Within LAK on r2SCAN geometries, a Ga atom (bonded to 4 O and 1 H; to 4 O without the defect; 1.83 Å from the defect) at interstitial H (charge -1; as H on metal; nearest metals In at 1.8 Å, Ga at 1.8 Å, Zn at 2.8 Å, Ga at 3.0 Å and In at 3.1 Å) in amorphous oxide with a metal composition of In:Ga:Zn = 2:3:1 (remark: such values missed their lab check; a learned potential made the glass; usually not the lowest form at this charge; the sign means little, as η is near 1) is found to have a ⁷¹Ga quadrupolar coupling constant C_Q of 19.5 MHz.
A Ga atom (bonded to 4 O; 3.76 Å from the defect) at an O vacancy holding one H (charge +1; as H on metal; the missing O was bonded to 1 In and 2 Zn; nearest metals Zn at 1.8 Å, In at 2.2 Å, Zn at 2.9 Å, Ga at 3.1 Å and Ga at 3.2 Å) in InGaZnO₄ (amorphous, low density, 5.24 g/cm³) was studied in HSE06 on r2SCAN geometries (remark: such values missed their lab check; a learned potential made the glass), where its ⁷¹Ga quadrupolar coupling constant C_Q equals 18.2 MHz.
Within HSE06 on r2SCAN geometries, a Ga atom (bonded to 4 O; 3.99 Å from the defect) at interstitial H (charge +1; as a hydroxyl; nearest metals Zn at 2.3 Å, Zn at 2.4 Å, Zn at 2.5 Å, Zn at 2.8 Å and Zn at 3.2 Å) in amorphous Ga-Zn oxide (Ga:Zn = 1:1) (remark: such values missed their lab check; a learned potential made the glass) is found to have a ⁷¹Ga quadrupolar coupling constant C_Q of -21.3 MHz.
Within LAK on r2SCAN geometries, a Ga atom (bonded to 6 O; to 5 O without the defect; 3.21 Å from the defect) at interstitial H (charge -1; as a hydroxyl; nearest metals Ga at 2.2 Å, Ga at 2.7 Å, Ga at 3.0 Å, Ga at 3.2 Å and Ga at 3.3 Å) in am-Ga₂O₃ (remark: such values missed their lab check; a learned potential made the glass; metals trap two of the electrons, and in HSE06 such forms are almost never as stable as charge +1; includes a lasting rearrangement of the glass) is found to have a ⁷¹Ga quadrupolar coupling constant C_Q of -9.5 MHz.
A Ga atom (neighbours O at 1.85, 1.89 and 1.94 Å; H at 1.54 Å; nearest metal Ga at 2.99 Å; 1.54 Å from the defect) at an O vacancy holding one H (charge +1; as H on metal; the missing O was bonded to 1 In and 2 Ga; nearest metals Ga at 2.1 Å, Ga at 2.4 Å, In at 2.7 Å, Zn at 3.2 Å and Zn at 3.2 Å) in amorphous oxide with a metal composition of In:Ga:Zn = 2:1:2 was studied in LAK on r2SCAN geometries (remark: such values missed their lab check; a learned potential made the glass; the sign means little, as η is near 1), where its ⁷¹Ga quadrupolar coupling constant C_Q equals -26.0 MHz and its EFG tensor asymmetry equals 0.94.
A Ga atom (bonded to 5 O at 1.85 to 2.07 Å) in amorphous oxide with a metal composition of In:Ga:Zn = 1:3:2 (pristine, quenched model 4) was studied in LAK on r2SCAN geometries (remark: such values missed their lab check; a learned potential made the glass), where its ⁷¹Ga quadrupolar coupling constant C_Q equals -15.9 MHz.
Within LAK on r2SCAN geometries, a Ga atom (bonded to 4 O; 3.64 Å from the defect) at an O vacancy (charge 0; the missing O was bonded to 3 Ga; nearest metals Ga at 1.5 Å, Ga at 1.8 Å, Ga at 2.1 Å, Ga at 3.2 Å and Ga at 3.5 Å) in amorphous InGaO_x (In/Ga = 1/5) (remark: such values missed their lab check; a learned potential made the glass) is found to have a ⁷¹Ga quadrupolar coupling constant C_Q of -20.0 MHz.
Within HSE06 on r2SCAN geometries, a Ga atom (bonded to 5 O; 3.16 Å from the defect) at interstitial H (charge +1; as a hydroxyl; nearest metals Zn at 2.3 Å, Zn at 2.4 Å, Zn at 2.4 Å, In at 2.5 Å and Zn at 2.6 Å) in amorphous oxide with a metal composition of In:Ga:Zn = 1:1:4 (remark: such values missed their lab check; a learned potential made the glass; includes a lasting rearrangement of the glass; the sign means little, as η is near 1) is found to have a ⁷¹Ga quadrupolar coupling constant C_Q of -18.1 MHz.
Within LAK on r2SCAN geometries, a Ga atom (bonded to 4 O; 2.59 Å from the defect) at an O vacancy (charge 0; the missing O was bonded to 2 In and 1 Ga; nearest metals In at 2.0 Å, In at 2.4 Å, Ga at 2.6 Å, Zn at 3.1 Å and In at 3.8 Å) in amorphous oxide with a metal composition of In:Ga:Zn = 1:1:2 (remark: such values missed their lab check; a learned potential made the glass) is found to have a ⁷¹Ga quadrupolar coupling constant C_Q of 27.9 MHz.
Within DFT (r2SCAN), a Ga atom (bonded to 5 O; 3.50 Å from the defect) at an O vacancy holding one H (charge +1; as H on metal; the missing O was bonded to 3 In; nearest metals In at 2.0 Å, In at 2.2 Å, In at 2.2 Å, Ga at 3.0 Å and Zn at 3.1 Å) in amorphous oxide with a metal composition of In:Ga:Zn = 4:2:3 (remark: such values missed their lab check; a learned potential made the glass) is found to have a ⁷¹Ga quadrupolar coupling constant C_Q of 12.7 MHz and an EFG tensor asymmetry of 0.42.
Within LAK on r2SCAN geometries, a Ga atom (with a share of the trapped electrons; neighbours O at 1.86, 1.90 and 1.98 Å; nearest metal In at 2.62 Å; 3.84 Å from the defect) at interstitial H (charge -1; as a hydroxyl; nearest metals Zn at 2.4 Å, Zn at 2.5 Å, In at 2.6 Å, In at 2.6 Å and In at 2.7 Å) in amorphous oxide with a metal composition of In:Ga:Zn = 2:1:3 (remark: such values missed their lab check; a learned potential made the glass; metals trap two of the electrons, and in HSE06 such forms are almost never as stable as charge +1; includes a lasting rearrangement of the glass) is found to have a ⁷¹Ga quadrupolar coupling constant C_Q of 28.1 MHz and an EFG tensor asymmetry of 0.28.
A Ga atom (bonded to 4 O; 3.78 Å from the defect) at interstitial H (charge -1; as H on metal; nearest metals Zn at 1.6 Å, In at 2.3 Å, In at 2.6 Å, Ga at 3.4 Å and In at 3.6 Å) in amorphous oxide with a metal composition of In:Ga:Zn = 2:2:1 was studied in LAK on r2SCAN geometries (remark: such values missed their lab check; a learned potential made the glass; usually not the lowest form at this charge), where its ⁷¹Ga quadrupolar coupling constant C_Q equals 16.5 MHz.
Within HSE06 on r2SCAN geometries, a Ga atom (neighbours O at 1.85, 1.86 and 1.86 Å; H at 1.53 Å; nearest metal Ga at 2.94 Å; 1.53 Å from the defect) at interstitial H (charge -1; as H on metal; nearest metals Ga at 1.5 Å, Ga at 2.1 Å, In at 2.8 Å, Ga at 2.8 Å and In at 2.9 Å) in amorphous In-Ga oxide (In:Ga = 1:2) (remark: such values missed their lab check; a learned potential made the glass; usually not the lowest form at this charge) is found to have a ⁷¹Ga quadrupolar coupling constant C_Q of -16.9 MHz and an EFG tensor asymmetry of 0.51.
A Ga atom (bonded to 4 O; 3.53 Å from the defect) at an O vacancy holding two H (charge +2; as one H on metal and a hydroxyl; the missing O was bonded to 3 Ga; nearest metals Ga at 1.6 Å, Ga at 2.0 Å, Ga at 2.3 Å, Zn at 3.1 Å and Ga at 3.2 Å) in amorphous Ga-Zn oxide (Ga:Zn = 2:1) was studied in HSE06 on r2SCAN geometries (remark: such values missed their lab check; a learned potential made the glass), where its ⁷¹Ga quadrupolar coupling constant C_Q equals 23.5 MHz.
A Ga atom (bonded to 5 O; 3.43 Å from the defect) at interstitial H (charge -1; as H on metal; nearest metals In at 1.9 Å, In at 2.0 Å, Ga at 2.6 Å, In at 2.9 Å and Ga at 3.4 Å) in amorphous InGaO_x (In/Ga = 1/1) was studied in DFT (r2SCAN) (remark: such values missed their lab check; a learned potential made the glass; usually not the lowest form at this charge; includes a lasting rearrangement of the glass), where its ⁷¹Ga quadrupolar coupling constant C_Q equals -17.9 MHz and its EFG tensor asymmetry equals 0.54.